Computed values

PBE+D3 run on In5PSb4 in R3m, rhombohedral (remark: doubtful: it includes the strain energy of another functional's geometry) finished: enthalpy of formation = -0.11 eV/atom